First-principles data

Ta5Al3 (space group Cmmm) | DFT (r2SCAN) | L* (CIELAB colour) 79 | a* (CIELAB colour) 0.00 | color parameter b* 3 | CIELAB chroma C* 3
NiNp3O10 (space group P-1) | DFT (r2SCAN) | electron effective mass for density of states calculations 13 m0 | effective density of states in the conduction band at room temperature 1.2e+21 cm⁻³ | energy distance to the next-lowest conduction band with the same spin orientation 0.00 eV | density-of-states mass md* for holes 22 m0 | Nv at room temperature 2.6e+21 cm⁻³ | valence-band separation Ev1 − Ev2 within the VBM spin channel 0.03 eV
Al10Fe2Hf (space group Cmcm) | DFT (r2SCAN) | ρλ product along the least favorable axis 48.5 ×10⁻¹⁶ Ω m²
Ba2CuGe3Pd4 (space group P-4m2) | DFT (r2SCAN) | cell volume per atom 20.7 A^3/atom
Ac2O8PuTl (space group P2/m) | DFT (r2SCAN) | energy above the convex hull 47 meV/atom | E_coh per atom 5.53 eV atom⁻¹ | crystal density 8.85 g/cm3 | SOC-corrected formation energy -2.650 eV atom⁻¹
Au2PdSn4 (space group R-3m) | DFT (r2SCAN) | palladium 4d occupation number per atom 9.3 | occupied Pd 4d band centre relative to EF -3.33 eV | gold 5d occupation number per atom 9.6 | occupied Au 5d band centre relative to EF -5.38 eV | tin 5s occupation number per atom 1.6 | occupied Sn 5s band centre relative to EF -7.16 eV
CoGaV (space group P63/mmc) | DFT (r2SCAN) | small-sphere absorption in water over the 400–700 nm range 16 μm²/μm³ | small-sphere absorption in water over the 700–1350 nm range 3.6 μm²/μm³
C7H6AuCl3N2 (space group Cc) | r²SCAN+rVV10 | splitting of the top two valence bands 0.21 eV